DFT results

Calculations on hexagonal tricobalt nitride with rMS-RPBEl yield a density of states within about 0.4 eV of the Fermi level of 0.939 states/eV per atom, a spin polarisation near the Fermi level of -46.28 % and a largest spin moment on one atom of 1.095 μB. Calculations on P substituting for Ge (PGe) in hexagonal Sc₂GeTe (P6₃/mmc) (1 in 8) with PET-MAD-S 1.6 (machine-learned potential) yield a substitution energy of -1.83 eV.